At the HSE06 level, Hf₄Zr₂CO₂ (C2/m) shows an atomic volume of 15.8 Å³/atom.
At the LDA level, P substituting for As in Cu3AsSe4 (P-43m) (1 in 8) shows an average DOS within approximately ±0.4 eV of the Fermi level of 0.449 states/eV per atom.
According to GGA-PBEsol, a neutral Ta monovacancy (V_Ta) (next to 5 As, 3 P and 3 Ta) in Ta₃MoAs₄P₄ (Cm) (36-atom cell, μi = μi(pure element)) has a formation energy of 4.36 eV.
At the GGA-PBEsol level, the ZrIr₆Al₅ (010) surface (Cmmm) (d_slab = 6.3 Å) shows a γ_surf of 2.49 J/m^2.
At the r²SCAN level, CsRbTlSb (Imm2) shows an atomic volume of 43.9 Å³/atom.
At the DSH level, a neutral Ca monovacancy (V_Ca) (12-fold site) in Li₄Ca₃Si₂N₆ (C2/m) (supercell size: 30 atoms) shows a calculated largest Eg near the Fermi energy of 2.586 eV, a net spin magnetic moment per cell of 2 μB and a highest spin magnetic moment among all atomic sites of 0.297 μB.
According to GGA-PBEsol, a (101) film of BaMgAu (about 12 Å thick (on the ordered crystal's own axes), with Si for the outermost Au) has an E_vac − EF of 3.48 eV.
At the r2SCAN+D3(BJ) level, Sn substituting for B in Be2H4BNO3F2 (R3) (1 in 4) (remark: doubtful: two programs disagree under rVV10) shows a highest spin magnetic moment among all atomic sites of 0.146 μB.
At the HSE06 level, Li on the Au site (Li_Au) in Au₂Ag₇Sn₃ (Amm2) (1 out of 6) shows a substitution energy E_sub of -0.64 eV.
According to PET-OMat-S (machine-learned potential), a neutral Cd monovacancy (V_Cd) in YbCu₄Cd (F-43m) (24-atom cell, μi = μi(pure element)) has a formation energy of 1.73 eV.
As measured, NiSeO3 (Pnma) has an ordered moment of 2.11 μB (perovskite, for Ni, 2.3 K, neutron powder diffraction). At the HSE06 level, NiSeO₃ (Pnma) (remark: not the ground state) shows a calculated largest Eg near the Fermi energy of 4.189 eV, a calculated highest occupied to lowest unoccupied eigenvalue gap of 4.189 eV and a highest spin magnetic moment among all atomic sites of 1.769 μB.
At the HSE06 level, Sc₅Co₂In₄ (Pbam) shows an average DOS within approximately ±0.4 eV of the Fermi level of 0.395 states/eV per atom.
At the r²SCAN level, the (100) surface of HfZrAg (I4mm) (4.8 Å film) shows an average distance from each atom to its closest neighbor of 2.890 angstrom, a slab thickness between the outermost nuclei of 3.599 angstrom and a shortest nearest-neighbor distance of 2.801 angstrom.
According to BEEF-vdW, the HfNbSn (001) surface (I4/mmm) (d_slab = 7.6 Å) has an E_vac − EF of 4.04 eV.
According to HISS, Au₃SnBi₂ (Fmmm) has an average DOS within approximately ±0.4 eV of the Fermi level of 0.347 states/eV per atom.
According to r²SCAN, ZrAuIn (P6₃mc) has a formation energy from the elements of -0.55 eV atom⁻¹.
According to HSE06, the CoNiCu₂ (11-20) surface (R-3m) (d_slab = 4.9 Å) has a calculated band gap of 0.00 eV.
At the GGA-PBEsol level, the RuIr (110) surface (I4₁/amd) (d_slab = 8.1 Å) shows a γ_surf of 3.40 J/m^2.
At the r²SCAN level, a neutral Zr monovacancy (V_Zr) in ZrNi₃Ge₂ (P6₃/mmc) (supercell size: 36 atoms) shows an average DOS within approximately ±0.4 eV of the Fermi level of 0.590 states/eV per atom.
At the GGA-PBEsol level, a neutral Si monovacancy (V_Si) (site 3 of 4) in Ti₃PtSi₄ (Pm) (supercell size: 32 atoms) shows an average DOS within approximately ±0.4 eV of the Fermi level of 0.608 states/eV per atom.
According to r²SCAN, orthorhombic HfMo₂O₈ has a formation energy from the elements of -2.62 eV atom⁻¹.
At the r²SCAN level, Ta on the vanadium site (Ta_V) (site 3 of 4) in AgVO₃ (P1) (1 out of 8) shows an a of 3.589 angstrom, a cell parameter along the b axis of 8.065 angstrom, a lattice parameter c of 9.192 angstrom, an average nearest-neighbor distance at the 4-coordinate dopant site of 1.896 angstrom and a relative change in mean atomic volume of 1.536 %.
At the PET-OMat-S (machine-learned potential) level, Zr substituting for Sn in chalcopyrite ZnSnP2 (I-42d) (1 in 8) shows a substitution energy E_sub of -0.86 eV.
When undoped Ba2OTe (P4/nmm) is measured, the optical gap is 3.0 eV (approximate value). According to HSE06, S on the O site (S_O) in Ba₂OTe (P4/nmm) (1 out of 8) has a calculated largest Eg near the Fermi energy of 2.551 eV and a calculated highest occupied to lowest unoccupied eigenvalue gap of 2.551 eV.